| Crystal | System | Functional | Remark | Length of the new Ru-H bond in the product [Å] |
|---|---|---|---|---|
| methylated amorphous SiO2 (a model of SiOCH), with 2.8 Si-CH3 and 1.4 OH per nm², carrying the product of O-H* + Ru(PhEt)(Et-chd) → O-Ru(PhEt)(Et-chd·H)* | reaction Ru(PhEt)(Et-chd·H)* + H2 → Ru(Et-chd·H)(H2)* + PhEt (with further changes of bonds), 1.45 nm² cell | r2SCAN+rVV10 | a structure isn't fully relaxed; one patch of a glass that a learned potential made; other bonds change too; the slab may have a lower form | 1.75 |